First-principles data

HSE06 predicts that cubic AuIr2Te4 (No. 227) has a computed band gap Eg of 0.00 eV.
HSE06 predicts that monoclinic Ca2Co2P2N (No. 12) has a computed band gap Eg of 0.00 eV.
r²SCAN+rVV10 gives Lu2CI2 (P-3m1) a computed band gap Eg of 0.63 eV.
HSE06 predicts that K2IrH2F8 (P21/c) has a computed band gap Eg of 2.44 eV.
HSE06 gives trigonal NaSrSmCl6 (No. 163) (remark: 4f levels left out) a computed band gap Eg of 6.39 eV.
HSE06 gives tetragonal Zn3Ga2Cr12Se24 (No. 119) a computed band gap Eg of 0.79 eV.
HSE06 predicts that orthorhombic Na3BaSr2Sb2As (No. 38) has a computed band gap Eg of 1.58 eV.
HSE06 predicts that Sr2HfS4 (P21/m) has a computed band gap Eg of 3.37 eV.
HSE06 gives tetragonal La2ZnSi2 (No. 127) a computed band gap Eg of 0.00 eV.
HSE06 gives monoclinic NbMn2P12 (No. 15) a computed band gap Eg of 0.96 eV.
HSE06 predicts that monoclinic CrTeSe (No. 12) has a computed band gap Eg of 0.00 eV.
r2SCAN gives trigonal SrCoIO6 (No. 149) a computed band gap Eg of 2.21 eV.
r2SCAN gives trigonal CaLaZn2Si2 (No. 164) a computed band gap Eg of 0.00 eV.
HSE06 gives rhombohedral Eu3UO6 (No. 148) a computed band gap Eg of 0.00 eV.
r2SCAN gives hexagonal YF3 (No. 185) a computed band gap Eg of 8.52 eV.
r2SCAN predicts that hexagonal Y3Rh2PdSn3 (No. 189) has a computed band gap Eg of 0.00 eV.
r2SCAN gives rhombohedral RbRa2IO6 (No. 148) a computed band gap Eg of 3.42 eV.
HSE06 gives triclinic C18H12F4I2N2 (No. 2) a computed band gap Eg of 4.30 eV.
HSE06 predicts that monoclinic Na3Bi2ScSe6 (No. 12) has a computed band gap Eg of 2.19 eV.
HSE06 predicts that cubic KSrTbWO6 (No. 216) (remark: 4f levels left out) has a computed band gap Eg of 3.95 eV.
HSE06 predicts that Ca2Pt3Sn (R-3m) has a computed band gap Eg of 0.00 eV.
HSE06 predicts that triclinic C6H20CuN10 (No. 2) has a computed band gap Eg of 3.58 eV.
HSE06 gives monoclinic Li2Pd(OH)6·2H2O (No. 14) a computed band gap Eg of 4.11 eV.
HSE06 predicts that tetragonal Cu2O2F (No. 139) has a computed band gap Eg of 0.06 eV.
HSE06 predicts that cubic LiYNiGe (No. 216) has a computed band gap Eg of 0.76 eV.
r2SCAN predicts that orthorhombic Mg2Pt3Al (No. 65) has a computed band gap Eg of 0.00 eV.
HSE06 predicts that RbAgSn2Br6 (R3) has a computed band gap Eg of 2.55 eV.
HSE06 predicts that rhombohedral PrHBrCl (No. 160) (remark: 4f levels left out) has a computed band gap Eg of 4.95 eV.
HSE06 predicts that triclinic Y5Co2O12 (No. 1) has a computed band gap Eg of 1.79 eV.
HSE06 predicts that orthorhombic LiB(OH)4 (No. 61) has a computed band gap Eg of 7.56 eV.
GW (G0W0@r²SCAN) gives tetragonal Ca(AsF6)2 (No. 115) a computed band gap Eg of 11.14 eV.
HSE06 predicts that tetragonal PaCm4O10 (No. 139) has a computed band gap Eg of 0.00 eV.